Simulation summary

[DFT-LDA] rhombohedral InGa4N5 (space group R3m), under biaxial strain of -3% in the (0001) plane: lattice constant a = 3.120 Å, lattice constant c = 40.30 Å, density = 6.797 g/cm³, mean distance to the nearest neighbour = 1.926 Å, shortest distance from In to its first shell of neighbours = 2.047 Å, longest distance from In to its first shell of neighbours = 2.135 Å